Computed values

| Compound | Symmetry | System | Functional | Remark | Result |
|---|---|---|---|---|---|
| a-InZnO (In:Zn = 5:1) | - | O atom (neighbours In at 2.12 Å (which has 5 O), In at 2.19 Å (4 O), In at 2.33 Å (5 O), Zn at 2.37 Å (4 O); 2.43 Å from the defect) at an O vacancy (charge +2; the missing O was bonded to 3 In; nearest metals In at 2.3 Å, In at 2.5 Å, In at 2.8 Å, In at 3.2 Å and In at 3.2 Å) | LAK ΔSCF on r²SCAN geometries | not checked against measurements; a learned potential made the glass; without the cell's charged background, about 0.2 eV higher per unit of positive charge | core-level O 1s binding-energy shift (relative to its element's mean in the defect-free film) 1.10 eV |
| 4H-CSi | - | S–C complex (S_C–C_i), 4H polytype, charge +1, spin 1/2, on the hexagonal site of C, about C1 symmetry, nucleus: C with 1 C at 1.42 Å and 3 Si at 1.81 to 1.87 Å, 1.42 Å from the atom with the most spin | HSE | - | principal ¹³C hyperfine value (smallest in size) 10.1 MHz; principal ¹³C hyperfine value (middle in size) -14.2 MHz; principal ¹³C hyperfine value (largest in size) -16.8 MHz; core-polarization part of the isotropic ¹³C hyperfine coupling -7.62 MHz |
| α-Al2O3 | R-3c | C on Al's site next to Y on Al's site, charge +2, spin 1/2, about C1 symmetry, nucleus: Al with 6 O at 1.82 to 2.00 Å, 1.82 Å from the atom with the most spin | DD-PBE0 on HSE06 geometries | - | quadrupole coupling eQVzz/h of ²⁷Al -4.13 MHz; net spin on the atom (in its Voronoi cell) -0.009 electrons |
| rearranged form of fluorinated hexagonal La2O3(0001), with F, after adsorbing 1.7 HF per nm² | - | reaction HF(g) → HF(surface, split or whole), lateral cell area of 1.20 nm² | HSE06//r²SCAN+rVV10 | not checked against measurements; a rebuilt layer, which a real surface needn't reach | mean reaction energy (from zero up to this coverage) -1.07 eV; mean reaction energy (from 0.8 per nm² up to this coverage) -1.20 eV |
| orthorhombic (Pca2_1) HfO2(001) ferroelectric capacitor with Ir(110) electrodes at zero bias | - | 8 cation planes thick, fcc Ir strained to fit the film, abrupt single-domain model, polarization counted from cubic fluorite, polarized from bottom to top, with one O moved from the film's outermost layer into the electrode at the top interface, one per 79 Å², neutral cell | LDA on r²SCAN+rVV10 geometries | the same calculation in r2SCAN+rVV10 missed its lab check; an electrode reconstructed; the defect may be spread over several sites | energy to move that O into the electrode 4.69 eV |
| uncovered RuO2(110) substrate | - | recoil ejection of O from the surface, O knocked outward at 0° to the surface normal, no atom higher, 2 O-Ru bonds to the substrate, 1.18 nm² supercell at 0 K | r²SCAN molecular dynamics | not checked against measurements; r2SCAN probably overstates the slab's magnetism | threshold recoil energy 5.86 eV; ratio of the threshold recoil energy to the frozen-atom removal energy 1.05 |
| cubic O3Y2 | Ia-3 | Si–O complex (Si_Y–O_i), charge -1, C1 symmetry, atom: the defect's Si, with 4 O as neighbours | r²SCAN | - | on-site force constant (stiffest axis, with all other atoms held) 44.5 eV/Å²; on-site force constant (middle axis, with all other atoms held) 41.8 eV/Å²; on-site force constant (softest axis, with all other atoms held) 39.7 eV/Å² |
| bare wurtzite ZnO(10-10) | - | Al atom (in C4H10AlO; bonded to O and C, and to 2 O of the surface) of the adsorbed product of the step AlMe2(OiPr) → AlMe(OiPr)* + Me*, coverage 0.75 per nm² | r²SCAN+rVV10 | the product may have lower forms | bond length Al-O 1.81 Å; bond length Al-C 1.95 Å; shortest bond length Al-O (to the surface) 1.81 Å; longest bond length Al-O (to the surface) 1.88 Å; height above the adsorbate-free surface's top heavy atom 1.3 Å |
| InGaZnO4 in the amorphous state | - | H atom (neighbours Zn at 1.68 Å (which has 3 O), In at 1.98 Å (6 O); nearest O at 2.41 and 2.74 Å) at an O vacancy with one H 4.1 Å away (charge 0; as H on metal; the missing O was bonded to 2 In, 1 Ga and 1 Zn; the metals nearest to the vacant site are In at 1.9 Å, In at 2.1 Å, Zn at 2.2 Å, Ga at 3.3 Å and Ga at 3.4 Å) | r²SCAN | not checked against measurements; a learned potential made the glass; it may ionize in a larger cell; this form is never the stable one in HSE06 | isotropic ¹H hyperfine coupling 15 MHz; principal ¹H hyperfine value (smallest in size) 14.4 MHz; principal ¹H hyperfine value (middle in size) 14.4 MHz; principal ¹H hyperfine value (largest in size) 16.1 MHz |
| a single Bi adatom on Si(111), with one H on each top Si atom | - | - | HSE06+D3(BJ)//r²SCAN+rVV10 | the same calculation in r2SCAN+rVV10 missed its lab check on metal adatoms; it has partly or wholly broken a bond of the surface | adsorption energy from the free atom (negative if bound) -1.336 eV |
| interstitial O atom in the vicinity of the a-HfO2/a-In2O3 interface | - | a-HfO2 side, 2.5 Å from interface 1, nearest neighbors 2 Hf and 1 O (q = +2), 3 Hf (q = -2) | TASK | one site in one model; shallow levels aren't counted; includes a wider rearrangement of the stack; the defect moves or rebonds away from this site; its depth differs with its charge | stable charge with the Fermi level at the VBM of amorphous In2O3 2 e; stable charge with the Fermi level at the CBM of amorphous In2O3 -2 e |
| AlIr | Pm-3m | La diffusion via vacancies, substituting for Ir, as a complex with a vacant Ir site | r²SCAN | not checked against measurements; the ideal crystal is unstable in this method; may not be converged with the cell's size; the host rearranges differently round the pair and the lone vacancy | solute-vacancy binding energy (positive if they attract) 1.04 eV |
| rearranged form of bare monoclinic HfO2(001), then modified (O replaced by S: 0.9 per nm²) | - | recoil ejection of Hf from the surface, kick along the outward normal to the Hf atom, which has 5 Hf-O and 1 Hf-S bonds to the surface and lies 0.88 Å below the highest atom, 1.06 nm² cell at 0 K, one trajectory after a recoil of 15.38 eV, the departing fragment being the kicked atoms with any ligands that hung on them, less any that have broken away | r²SCAN molecular dynamics | may be off, as the trajectory didn't conserve energy well | rise of the departing fragment (at 14.25 fs) 0.57 Å; rise of the departing fragment (at 26.31 fs) 1.02 Å; rise of the departing fragment (at 42.06 fs) 1.55 Å; rise of the departing fragment (at 59.28 fs) 2.09 Å; rise of the departing fragment (at 74.28 fs) 2.50 Å; rise of the departing fragment (at 100.18 fs) 3.05 Å |
| (111)-oriented aluminum with 1.2 × 10¹⁴ oxygen atoms/cm² added to its bare surface | - | recoil ejection of Al from the surface, kick along the outward normal to Al, 9 Al-Al and 1 Al-O bonds to the surface, 0.76 Å below the highest atom, 0.83 nm² cell at 0 K, one trajectory at 5.224 eV recoil | r²SCAN molecular dynamics | - | gain in potential energy (at 8.76 fs) 0.34 eV; gain in potential energy (at 18.08 fs) 0.65 eV; gain in potential energy (at 26.19 fs) 1.11 eV; gain in potential energy (at 36.62 fs) 1.79 eV; gain in potential energy (at 48.27 fs) 2.46 eV; gain in potential energy (at 59.4 fs) 3.05 eV |
| zinc-blende CdTe | F-43m | Os on Cd's site, net spin 0 μB at charge +2 and 1 μB at charge +1 | DD-r²SCAN | such values missed their lab check | emission width at 0 K (electron capture at charge +2) 0.11 eV; emission width at 0 K (hole capture at charge +1) 0.12 eV |
| YAG (Y3Al5O12) | Ia-3d | interstitial Pd | DD-RSH-CAM | a lower state may be missing; less sure for a partly filled d or f shell; the carriers may be the host's own; a charge may not be stable; the host's gap may be too wide; this method missed its lab check | transition level above valence band (+4/+3) 1.44 eV; transition level below conduction band (+4/+3) 6.64 eV |